First-principles data

- bare Al(111), Cl atom (in Cl3Si; bonded to Si; one of 2 alike) of reacted SiCl4 (split into Cl3Si (on Al) and Cl (on Al)), coverage 0.91 per nm²: RPBE ΔSCF on r2SCAN+rVV10 geometries (remark: its lab check passed, but had no case like this; other products may be lower) binding energy of the Cl 2p3/2 photoemission line (zero at the Fermi level, calibrated using one measured line) 199.32 eV
- pristine W(110), Cl atom (bonded to 3 W of the surface) of reacted TaCl5 (split into Cl4Ta (on W) and Cl (on W)), 0.88 nm⁻² coverage: r2SCAN ΔSCF on r2SCAN+rVV10 geometries (remark: its lab check passed, but had no case like this; other products may be lower) binding energy of the Cl 2p3/2 photoemission line (zero at the Fermi level, calibrated using one measured line) 199.52 eV